First-principles data

r2SCAN with the coupling to phonons run on Mg2Cu3Ge (space group R-3m, No. 166) finished: γ (r2SCAN) = 4.37 mJ/(mol K²)
r2SCAN with the coupling to phonons run on RaAg (space group Cmcm, No. 63) finished: γ (r2SCAN) = 4.06 mJ/(mol K²)
r2SCAN with the coupling to phonons run on Ti3NbW2C6 (space group C2/m) finished: γ (r2SCAN) = 18.18 mJ/(mol K²)
r2SCAN with the coupling to phonons run on Zr5Ge3 (space group P63/mcm, No. 193) finished: γ (r2SCAN) = 9.37 mJ/(mol K²)
r2SCAN with the coupling to phonons run on Sc6O5 (space group C2/m, No. 12) finished: γ (r2SCAN) = 20.55 mJ/(mol K²)
r2SCAN with the coupling to phonons run on ScHf3N4 (space group R-3m) finished: γ (r2SCAN) = 8.35 mJ/(mol K²)
r2SCAN with the coupling to phonons run on TiPt5Cd2 (space group P4/mmm, No. 123) finished: γ (r2SCAN) = 5.46 mJ/(mol K²)
r2SCAN with the coupling to phonons run on Nb6IrAl (space group Pm-3, No. 200) finished: γ (r2SCAN) = 22.36 mJ/(mol K²)
r2SCAN with the coupling to phonons run on HfTiN2 (space group R-3m, No. 166) finished: γ (r2SCAN) = 6.57 mJ/(mol K²)
r2SCAN with the coupling to phonons run on Ra8Hg4Sn3Bi (space group Pm-3m, No. 221) finished: γ (r2SCAN) = 21.21 mJ/(mol K²)
r2SCAN with the coupling to phonons run on Zn4GaAl7 (space group P3m1, No. 156) finished: γ (r2SCAN) = 14.76 mJ/(mol K²)
r2SCAN with the coupling to phonons run on Nd3Th (space group R-3m, No. 166) finished: γ (r2SCAN) = 26.47 mJ/(mol K²)